Simulation summary

r2SCAN+rVV10 predicts that an O atom (in C5H7NiO2; bonded to C and Ni; one of 2 alike) of the adsorbed product of the step O-H* + Ni(acac)2 → O-Ni(acac)* + Hacac on (101) face of alpha-cristobalite SiO2 carrying 4.9 hydroxyls per square nanometre as single silanols (adsorbed at an areal density of 0.61/nm²) (remark: the product may have lower forms) has a d(O–C) of 1.27 Å, a d(O–Ni) of 1.91 Å and a vertical offset Δz from the highest non-H atom of the pre-adsorption surface of 2.5 Å.